Computed values

compound  symmetry  system  theory  theoretical VBM–CBM gap [eV]
HfZr3O8  P-42m  +1% biaxial strain in the (001) plane  PBEsol  3.9